Computed values

| compound | system | method | mean Sb–host bond length (Sb as an adatom) [Å] | average bond length between Sb in the topmost layer and the host atoms [Å] |
|---|---|---|---|---|
| clean Si(001) 2×1 | reaction Sb (adatom) + Si (top layer) → Sb (top layer) + Si (adatom) (incorporation of an adatom), 2.36 nm² cell | r²SCAN+rVV10 | 2.58 | 2.61 |